First-principles data

Within OFR2, VMo2Ti (#216) is found to have a formation energy from the elements of -0.07 eV per atom.
In experiments on CaSeO4 (phase not stated), the formation enthalpy is -265.25 kcal/mol, or -1.9171 eV/atom (298 K). Within r²SCAN, calcium selenate (CaSeO4) (#31) is found to have a formation energy from the elements of -1.79 eV per atom.
Within r²SCAN, GaAl6N3P4 (R3m) is found to have a formation energy from the elements of -0.65 eV per atom.
Ga4InPAs4 (#160) was studied in r²SCAN, where its formation energy from the elements equals -0.42 eV per atom.
InB3P4 (#8) was studied in r²SCAN+rVV10 (remark: doubtful: it includes the strain energy of another functional's geometry), where its formation energy from the elements equals -0.12 eV per atom.
ordered K2S0.5Se0.5 (#12) was studied in r²SCAN+rVV10, where its formation energy from the elements equals -1.17 eV per atom.
InLu3Mg2 (#164) was studied in PBEsol, where its formation energy from the elements equals -0.19 eV per atom.
ZnSr4 (#221) was studied in PET-OMat-S (machine-learned potential), where its formation energy from the elements equals 0.00 eV per atom.
Within optB86b-vdW, SnTaTi2 (#123) is found to have a formation energy from the elements of -0.28 eV per atom.
Within MS0, HfZrSe3Te (P3m1) (remark: doubtful: it includes the strain energy of another functional's geometry) is found to have a formation energy from the elements of -1.26 eV per atom.
Within HSE06, InLu3C6N12 (#146) is found to have a formation energy from the elements of -0.61 eV per atom.
Sc4S (#166) was studied in LDA (remark: doubtful: it includes the strain energy of another functional's geometry), where its formation energy from the elements equals -0.75 eV per atom.